| crystal | case | method | O vibrational frequency (lowest of three modes, frozen lattice) [1/cm] | second lowest of the three O normal-mode frequencies in a rigid host [1/cm] | highest of the three vibrational frequencies of O (host atoms fixed) [1/cm] |
|---|---|---|---|---|---|
| O_ad on the (0001) face of Ru | weakest-bound O at 15.7 atoms/nm² (9/cell), most stable site, others still adsorbed | rev-vdW-DF2 | 499 | 503 | 558 |